Simulation summary

Q: What does DFT (PBEsol) give for Al3InN4 (space group I4/mmm, No. 139)?
A: The unit-cell edge length a is 4.265 Å, the c-axis length is 8.383 Å, the mass per unit volume is 5.485 g/cm³, the mean NN distance is 2.046 Å, the shortest center-to-vertex distance in the In coordination polyhedron is 2.132 Å and the distance from indium to the furthest atom in its first coordination sphere is 2.241 Å.

Q: What does DFT (PBEsol) give for Cu2PtWO6 (space group R-3, No. 148)?
A: The formation energy per atom is -1.08 eV atom⁻¹.